Computed values

MgO in Fm-3m, Ti on Mg's site next to a vacancy of Mg, charge +2, spin 1, about C2v symmetry, nucleus: Mg with 6 O at 2.06 to 2.13 Å, 2.13 Å from the atom with the most spin; DD-PBE0 on HSE06 geometries (remark: HSE06, which gave the structure, may spread the hole too far; the isotropic part lacks core polarization); A_iso(²⁵Mg): 1.80 MHz; ²⁵Mg axial hyperfine parameter b (A∥ = a + 2b): 0.11 MHz